Calculated properties

Calculations on Ag1 Au3 O4 (P-1, triclinic) (P-1 order with 43% unlike pairs) with DFT (LDA) (remark: doubtful: it includes the strain energy of another functional's geometry) yield an E − E(P-1 order, 46% unlike pairs) of -8.679 meV atom⁻¹.